Computed values

formula & case & functional & remark & result \\
\hline
Mo self-diffusion in bulk bcc Mo & - & RPBE & the same calculation in r2SCAN missed its lab check & migration barrier of the Mo vacancy 1.19 eV; migration barrier of the Mo self-interstitial 0.04 eV \\
Mo self-diffusion along the coincidence interface of Mo(110) with bcc Ta(110) & matched at 9:8 surface cells, rotated by 19.5°, Ta strained by 1.1% and 1.1% & r²SCAN & this method missed its lab check; an idealized interface; metastable, as the host can rebuild around the defect; an atom of the conductor has entered the other material & migration activation energy of Mo monovacancies along [-111] 2.76 eV; migration activation energy of Mo monovacancies along [1-12] 2.76 eV \\